DFT results

HSE06 (relaxed in HSE06) + transition-state theory with r²SCAN prefactors run on H interstitial in low-density amorphous InGaZnO₄ (5.53 g/cm³), S8 (168-atom structural model) (remark: a learned potential made the glass; the activation energy is too high, to judge by measurements) finished: common logarithm of the defect's effective diffusion coefficient in cm² s⁻¹, 100 °C, E_F = E_C, trapping at charge -1 included = -19.9, common logarithm of the defect's effective diffusion coefficient in cm² s⁻¹, 200 °C, E_F = E_C, trapping at charge -1 included = -15.9, common logarithm of the defect's effective diffusion coefficient in cm² s⁻¹, 300 °C, E_F = E_C, trapping at charge -1 included = -13.2, common logarithm of the defect's effective diffusion coefficient in cm² s⁻¹, 400 °C, E_F = E_C, trapping at charge -1 included = -11.4